Simulation summary

formula  symmetry  system  theory  remark  result
Nowotny–Juza lithium zinc phosphide  -  neutral Li-on-Zn antisite (LiZn), 24-atom cell  DFT-LDA  doubtful  net spin moment of the cell 0.326 μB; largest spin moment on one atom 0.021 μB
orthorhombic osmium diboride  Pmmn, #59  neutral missing B atom (VB), 24-atom cell, B-rich  DFT-LDA  doubtful: it includes the strain energy of another functional's geometry  formation energy 1.34 eV
HfTeSe  P3m1  S substituting for Se, 1 in 9  DFT-LDA  doubtful: it includes the strain energy of another functional's geometry  substitution energy -0.73 eV
GeSb2Se2Te2  R3m  sheet, 1 layer  rVV10  doubtful  electron affinity 5.49 eV
InGa3PAs2Sb  Pm  -  MACE-MPA-0 (machine-learned potential)  -  longitudinal speed of sound in a polycrystal 4.163 km/s; transverse speed of sound in a polycrystal 2.264 km/s; elastic Debye temperature 253.9 K
Cu2Co3  C2/m, #12  -  SevenNet-l3i5 (machine-learned potential)  -  volume 11.0 Å³/atom
AlGaAsSb(11-20) surface  P3m1, #156  8.4 Å film  HSE  -  calculated smallest direct gap 1.908 eV
ordered WS0.5Se1.5  Pmn21, #31  2D sheet, 2 layers  PBE+D3(BJ)  -  calculated smallest direct gap 1.300 eV
NaKTe(001) surface  Pnma, #62  4.6 Å film  r²SCAN  -  mean distance to the nearest neighbour 3.128 Å; distance between the film's outermost nuclei 3.387 Å; shortest distance between two atoms 3.010 Å
CoWMo2Si8  Immm  -  GGA-PBEsol  -  mean distance from Co to its 10 nearest neighbours 2.549 Å
WNbS4  P-6m2, #187  Bi atom occupying a S lattice site (BiS) (next to 3 Nb), 1 in 16  GFN1-xTB (tight binding)  -  density of states within about 0.4 eV of the Fermi level 0.538 states/eV per atom
Bi3Th5  P63/mcm, #193  -  PET-OMat-S (machine-learned potential)  -  formation energy -0.42 eV/atom